DFT results

Compound	Case	Theory	Remark	Result
Mo(C6H6) adsorbed on Mo(110) precovered with 11.4 O per nm²	1.75 nm² cell	rev-vdW-DF2	the layer rearranges into a higher form than its reference, and a lower one may exist; the layer has a lower arrangement that the search missed	net adsorbate charge (Bader partitioning of the electron density) 0.74 e; Δφ on adsorption -1.10 eV; maximum harmonic vibrational wavenumber of the adsorbate 3129 cm^-1
SiH3SiH2* on NiSi2(111) (Si-terminated) with 15.6 Ni per nm² pre-adsorbed	in-plane cell area 1.15 nm²	rev-vdW-DF2	-	net adsorbate charge (Bader partitioning of the electron density) 0.16 e; Δφ on adsorption -0.29 eV; maximum harmonic vibrational wavenumber of the adsorbate 2170 cm^-1
O3 adsorbed on Ir(111) precovered with 1.9 hfac per nm²	1.61 nm² cell, hfac: hexafluoroacetylacetonate	rev-vdW-DF2	the layer rearranges into a higher form than its reference, and a lower one may exist; an adsorbed state may be short-lived; it may split as it lands	net adsorbate charge (Bader partitioning of the electron density) -0.79 e; Δφ on adsorption 0.08 eV; maximum harmonic vibrational wavenumber of the adsorbate 724 cm^-1
adsorbed CH4 on the Si-terminated tetragonal-phase MoSi2(112) slab with a preadsorbed CH3 coverage of 6.5 nm⁻²	in-plane cell area 1.24 nm²	rev-vdW-DF2	the surface itself rearranges; the layer has a lower arrangement that the search missed; may include a further rebuilding of the surface	net adsorbate charge (Bader partitioning of the electron density) -0.01 e; Δφ on adsorption -0.04 eV; maximum harmonic vibrational wavenumber of the adsorbate 3055 cm^-1
Cp adsorbed on Rh(100)	-	rev-vdW-DF2	-	net adsorbate charge (Bader partitioning of the electron density) -0.16 e; ΔΦ_ads at an area of 1.16 nm² per adsorbate -0.71 eV; maximum harmonic vibrational wavenumber of the adsorbate 3104 cm^-1